Computed values

- BaO8S2Sn (P-3), 119Sn Mössbauer parameters: r²SCAN isomer shift at Sn nuclei (CaSnO3 or SnO2 standard) 4.65 mm/s, tin quadrupole splitting Δ 0.39 mm/s, principal component of the electric field gradient at the tin site -4.66 ×10²¹ V/m², EFG asymmetry (Sn) 0.00
- BrGa3Li4O12Si3 sodalite: r²SCAN electron effective mass 0.50 mₑ
- B20 SiTc: r²SCAN ε′(633 nm) 8.8, imaginary part of the dielectric constant at a wavelength of 633 nm 20
- IrLuSn (P-62m): r²SCAN density of states at the Fermi energy 0.56 per eV per atom
- InTi2 (I4/mmm): r²SCAN ε2^inter(0.5 eV) 22, ε2^inter(0.75 eV) 23, ε2^inter(1 eV) 28, ε2^inter(1.25 eV) 26, ε2^inter(1.5 eV) 27, ε2^inter(2 eV) 21
- NiPd3Zn (C2/m): r²SCAN nickel 3d occupation number per atom 8.7, centre of gravity of the occupied Ni 3d states with respect to the Fermi energy -2.17 eV, palladium 4d occupation number per atom 9.4, centre of gravity of the occupied Pd 4d states with respect to the Fermi energy -2.82 eV, zinc 3d occupation number per atom 10, centre of gravity of the occupied Zn 3d states with respect to the Fermi energy -7.18 eV
- Mg2ScMoO6 (P1): r²SCAN+U stiffness coefficient c44 87.1 GPa, stiffness coefficient c55 80.8 GPa, stiffness coefficient c66 87.7 GPa, stiffness coefficient c14 2.6 GPa, stiffness coefficient c15 -11.3 GPa, stiffness coefficient c16 3.7 GPa
- Tl4SrMn3F12 (Im-3m): HSE calculated band gap 3.60 eV